DFT results

HSE06 predicts that Ge1 Mg1 S1 Se1 [R3m] has a theoretical band gap of 1.36 eV.
BLYP predicts that Br3 In1 [P6<sub>3</sub>/m] (remark: doubtful: it relaxed to a cell whose proportions differ from the given one's by over 8%) has a theoretical band gap of 1.56 eV.
GW (G0W0@PBE) gives Mo1 S1 Te1 [R3m] a theoretical band gap of 0.78 eV.
r²SCAN gives Sr2ZrSi2O8 [P4bm] a theoretical band gap of 4.40 eV.